crystal	space group	system	functional	remark	Seebeck coefficient at 600 K and a carrier concentration of 1e+18 cm⁻³ [μV/K]	Seebeck coefficient at 600 K and a carrier concentration of 1e+19 cm⁻³ [μV/K]	Seebeck coefficient at 600 K and a carrier concentration of 1e+20 cm⁻³ [μV/K]	Seebeck coefficient at 600 K and a carrier concentration of 1e+21 cm⁻³ [μV/K]
MgTiF6	R-3	holes	HSE06+SOC	The holes are so heavy that they may hop rather than move in bands, which the calculation assumes	893	695	497	298
TcO3F	P21/c	holes	r2SCAN+SOC	The holes are so heavy that they may hop rather than move in bands, which the calculation assumes	830	631	433	236